Computed values

Formula	Space group	Case	Theory	Remark	Result
zinc-blende boron nitride	-	zinc at the boron position, M_tot = 2 μ_B at q = +1, M_tot = 1 μ_B at q = 0	HSE06 + one-dimensional multiphonon theory	such values missed their lab check badly, and real capture can be far faster	direct multiphonon hole capture cross-section at 300 K, charge state 0 1.2e-14 cm²; direct multiphonon hole capture cross-section at 150 K, charge state 0 1.7e-14 cm²; direct multiphonon hole capture cross-section at 450 K, charge state 0 9.3e-15 cm²; nonradiative hole capture coefficient at 300 K, direct multiphonon emission, for a centre initially in charge state 0 1.4e-07 cm³/s; local Arrhenius activation energy of the cross-section for capturing a hole at charge 0, near 300 K -0.01 eV
4H-SiC	P63mc	Si on C's site next to a vacancy of C, on the hexagonal site of C and the quasi-cubic site of C, net spin 1 μB at charge +1 and 0 μB at charge 0, in a metastable form at charge +1	DD-r2SCAN + one-dimensional multiphonon theory with HSE06 coupling	other routes probably dominate; such values missed their lab check badly, and real capture can be far faster	direct multiphonon-emission cross section for conduction-band electron capture at 300 K, q = +1 3.5e-21 cm²
cadmium(II) telluride (CdTe)	-	germanium at the cadmium position, M_tot = 0 μ_B at q = +2, M_tot = 1 μ_B at q = +1	DD-r2SCAN + one-dimensional multiphonon theory with HSE06 coupling	from an extrapolated curve; other routes probably dominate; such values missed their lab check badly, and real capture can be far faster	direct multiphonon-emission cross section for conduction-band electron capture at 300 K, q = +2 4.9e-19 cm²
alpha-quartz silicon(IV) oxide	No. 154	interstitial boron, μ_tot(q = +1) = 0 μB, μ_tot(q = 0) = 1 μB, q = +1 in a metastable atomic configuration	HISS + one-dimensional multiphonon theory with HSE06 coupling	one charge is never the lowest (negative U); other routes probably dominate; such values missed their lab check badly, and real capture can be far faster	direct multiphonon-emission cross section for conduction-band electron capture at 300 K, q = +1 1.1e-18 cm²
beta-Ga2O3	C2/m	Hf on Ga's site next to a vacancy of O, on the Ga site with 6 O neighbours at a mean 2.00 Å and the O site with 4 Ga neighbours at a mean 2.01 Å, net spin 1 μB at charge +2 and 0 μB at charge +1, in a metastable form at charge +2 and +1	DD-r2SCAN + one-dimensional multiphonon theory with HSE06 coupling	one charge is never the lowest (negative U); the pair isn't bound at some charges; from an extrapolated curve; such values missed their lab check badly, and real capture can be far faster	direct multiphonon-emission cross section for conduction-band electron capture at 300 K, q = +2 1.2e-15 cm²
monoclinic hafnium(IV) oxide	-	complex of titanium at the hafnium position and interstitial nitrogen, M_tot = 1 μ_B at q = 0, M_tot = 0 μ_B at q = -1	HISS + one-dimensional multiphonon theory with HSE06 coupling	one charge is never the lowest (negative U); the host also self-traps holes; other routes probably dominate; depends on where the coupling is taken; such values missed their lab check badly, and real capture can be far faster	direct multiphonon hole capture cross-section at 300 K, charge state -1 1.2e-21 cm²
elemental silicon (Si)	-	complex of arsenic at a substitutional site and interstitial silicon, M_tot = 0 μ_B at q = +1, M_tot = 1 μ_B at q = 0	DD-r2SCAN + one-dimensional multiphonon theory with HSE06 coupling	it has rearranged away from the named sites; one vibration describes it poorly; such values missed their lab check badly, and real capture can be far faster	direct multiphonon hole capture cross-section at 300 K, charge state 0 3.3e-15 cm²
zinc-blende GaAs	F-43m	B on Ga's site next to a vacancy of As, net spin 1 μB at charge 0 and 0 μB at charge -1, in a metastable form at charge 0	r2SCAN + one-dimensional multiphonon theory with HSE06 coupling	the same atoms are lower as another defect; a lower electronic state was found; the pair isn't bound at some charges; one vibration describes it poorly; from an extrapolated curve; other routes probably dominate; such values missed their lab check badly, and real capture can be far faster	direct multiphonon hole capture cross-section at 300 K, charge state -1 1e-18 cm²